## orthorhombic CuTe (001) on a hexagonal BN (0001) substrate
r2SCAN+rVV10 results
remark: this method failed a lab check: work of separation
work of separation W_sep: 0.315 J m-2

## monoclinic Ba2ZnO3 (010) on a cubic InP (110) substrate
r2SCAN+rVV10 results
work of separation W_sep: 0.572 J m-2
shortest nearest-neighbour distance across the interface: 2.07 angstrom
interface dipole (ID): -2.21 eV

## NbTaO4 (#12)
DFT (r2SCAN) results
formation energy from the elements: -2.82 eV atom⁻¹

## cubic C (111) on a cubic Rb2TeCl6 (111) substrate, coincidence cell 3
r2SCAN+rVV10 results
work of separation W_sep: 0.258 J m-2
shortest nearest-neighbour distance across the interface: 3.32 angstrom
interface dipole (ID): -0.147 eV

## cubic TiN (100)/tetragonal Sr3SiO5 (101)
r2SCAN+rVV10 with HSE06 band edges results
remark: this method failed a lab check: a barrier's change between two metals on one substrate
φBn: 1.58 eV
φBp: 4.03 eV

## Cmcm InBr(010) on I4/mmm SnF4(001)
r2SCAN+rVV10 results
work of separation W_sep: 0.263 J m-2
shortest nearest-neighbour distance across the interface: 2.64 angstrom
interface dipole (ID): -2.46 eV

## cubic SrTiO3 (100) on a tetragonal InGaP2 (100) [zincblende (110)] substrate, coincidence cell 3
r2SCAN+rVV10 results
work of separation W_sep: 0.770 J m-2
shortest nearest-neighbour distance across the interface: 2.16 angstrom
interface dipole (ID): -2.49 eV

## R-3c Ga2O3(0001) on F-43m GaSb(111)A
r2SCAN+rVV10 with HSE06 band edges results
hole barrier from Ga2O3 into GaSb: -4.16 eV
electron barrier from GaSb into Ga2O3: -0.139 eV

## tetragonal Ta5Si3 (110) on a rhombohedral RbErO2 (10-14) substrate
r2SCAN+rVV10 results
remark: this method failed a lab check: work of separation
work of separation W_sep: 1.52 J m-2

## ZnO/MgxZn1−xO (x = 0.375), strained to ZnO (10−10)
HSE06+SOC results
remark: this method failed a lab check: barrier for holes
hole barrier from ZnO into Mg0.375Zn0.625O: 0.351 eV

## cubic K2Te (111) on a cubic RbBr (100) substrate
r2SCAN+rVV10 results
work of separation W_sep: 0.239 J m-2
shortest nearest-neighbour distance across the interface: 3.20 angstrom
interface dipole (ID): -0.365 eV

## Tl (0001) deposited on Si-ended X1 oxyorthosilicate-structured La2SiO5 (010)
r2SCAN+rVV10 results
interfacial separation: 2.36 angstrom